1. monoclinic IGZO (P2/m), V_Zn-Al_Ga pair, Ga and Zn ordered in rows, charge -2, atom: Ga with 5 O at 1.87 to 2.02 Å, 3.1 Å from the defect: HSE06 ΔSCF on r²SCAN geometries (remark: such values missed their lab check, which had only other elements) Ga 2p XPS chemical shift relative to the defect-free host -0.93 eV